First-principles data

Within r²SCAN+rVV10//rev-vdW-DF2, the reaction Ti(cyclo[CCHCHCHCH])Cl3* → TiCl3* + cyclo[CCHCHCHCH]* on Si-terminated C49-TiSi2(021) (axes a < c < b) (remark: the same calculation in rev-vdW-DF2 missed its lab check; the saddle has no imaginary mode on a rigid slab; a much lower path may exist; DFT didn't follow the whole path) is found to have an energy barrier for the surface reaction from the adsorbed initial state of 1.30 eV. Within r²SCAN+rVV10//rev-vdW-DF2, dissociation of adsorbed Al(iPr-amd)(CH3)2 into adsorbed Al(CH3)2 and adsorbed iPr-amd on Al-terminated Ni2Al3(10-11) (iPr-amd: N,N'-diisopropylacetamidinate) (remark: the same calculation in rev-vdW-DF2 missed its lab check; the saddle has no imaginary mode on a rigid slab; the barrier may be far too high, as the path may not begin at the reactant's lowest pose; the saddle is mainly another motion than the bond's breaking) is found to have an energy barrier for the surface reaction from the adsorbed initial state of 0.57 eV and an Ea,app (from the gas-phase reactant) of -1.29 eV. Within rev-vdW-DF2, the reaction Ti(CH3CH(CH2)CH3)CpCl2* → TiCpCl2* + CH3CH(CH2)CH3* on Al-terminated γ-TiAl(110) (remark: this method missed its lab check; a lower path, on which other bonds change too, may exist) is found to have an energy barrier for the surface reaction from the adsorbed initial state of 0.83 eV. the reaction SiBrCH3* → SiCH3* + Br* on Si-terminated HfSi(210) (axes b < c < a) was studied in optB88-vdW//rev-vdW-DF2 (remark: the same calculation in rev-vdW-DF2 missed its lab check; only an estimate, as no saddle converged; the top lies below the separated reactants or products), where its energy barrier for the surface reaction from the adsorbed initial state equals 0.06 eV. Within rev-vdW-DF2, CHCHCHC(ads) → CHCHCC(ads) + H(ads) on Al/Cu-terminated η2-CuAl(001) in the b < c < a axis setting (remark: this method missed its lab check) is found to have an energy barrier for the surface reaction from the adsorbed initial state of 1.69 eV. SiH4* → SiH3* + H* on Ir(211) precovered with 14.6 F/nm² (1.09 nm² cell) was studied in rev-vdW-DF2 (remark: this method missed its lab check on clean surfaces' barriers; the layer rearranges into a lower form than its reference; it may split as it lands; the layer has a lower arrangement that the search missed; counts from the reactant's rearranged layer; the top may be too high, as its layer is in a higher form than the reactant's; the barrier may be too low, as DFT didn't follow the whole path), where its energy barrier for the surface reaction from the adsorbed initial state equals 0.94 eV. the reaction AlH3(N(CH3)3)* → AlH2(N(CH3)3)* + H* on Al-terminated θ-CuAl2(001) precovered with 1.1 iPr-amd per nm² (1.83 nm² cell, iPr-amd: N,N'-diisopropylacetamidinate) was studied in rev-vdW-DF2 (remark: this method missed its lab check on clean surfaces' barriers; the saddle is mainly another motion than the bond's breaking), where its energy barrier for the surface reaction from the adsorbed initial state equals 0.60 eV and its Ea,app (from the gas-phase reactant) equals -0.83 eV. Within r²SCAN+rVV10//rev-vdW-DF2, the surface reaction Si2H6(a) → 2 SiH3(a) on Si-terminated TaSi2 (10-12) precovered with 9.2 Cl per square nanometre (1.53 nm² cell) (remark: the same calculation in rev-vdW-DF2 missed its lab check on clean surfaces' barriers; the surface itself rearranges; the layer rearranges into a lower form than its reference; it may split as it lands; the layer has a lower arrangement that the search missed; counts from the reactant's rearranged layer; the top may be too high, as its layer is in a higher form than the reactant's; may include a further rebuilding of the surface; the layer is metastable; only an estimate, as no saddle converged) is found to have an energy barrier for the surface reaction from the adsorbed initial state of 2.91 eV. the H-transfer step from adsorbed Ni(C2H5)Cl to the Ni(111) surface, Ni(C2H5)Cl* → Ni(C2H4)Cl* + H* was studied in r²SCAN+rVV10//rev-vdW-DF2 (remark: the same calculation in rev-vdW-DF2 missed its lab check), where its energy barrier for the surface reaction from the adsorbed initial state equals 0.69 eV. Within rev-vdW-DF2, the reaction AlH3(N(CH3)3)* → AlH2(N(CH3)3)* + H* on Al/Ni-terminated NiAl(110) precovered with 3.2 PF3 per nm² (0.94 nm² cell) (remark: this method missed its lab check on clean surfaces' barriers) is found to have an energy barrier for the surface reaction from the adsorbed initial state of 0.01 eV, an Ea,app (from the gas-phase reactant) of -2.06 eV and a change in transition-state energy from the clean surface, with both energies relative to the gas of -0.21 eV. Within optB88-vdW//rev-vdW-DF2, HCOOH* → HCOO* + H* on Mo(321) precovered with 6.3 Br/nm² (1.11 nm² cell) (remark: the same calculation in rev-vdW-DF2 missed its lab check on clean surfaces' barriers) is found to have an energy barrier for the surface reaction from the adsorbed initial state of 0.28 eV, an activation energy of the reverse reaction from the separately adsorbed products of 1.42 eV and a change in transition-state energy from the clean surface, with both energies relative to the gas of 0.49 eV. Within r²SCAN+rVV10//rev-vdW-DF2, the reaction SiCH2CHCH2* → CH2CHCH2* + Si* on Ni/Si-terminated NiSi(010) (axes b < a < c) (remark: the same calculation in rev-vdW-DF2 missed its lab check; the barrier may be too low, as DFT didn't follow the whole path) is found to have an energy barrier for the surface reaction from the adsorbed initial state of 0.75 eV.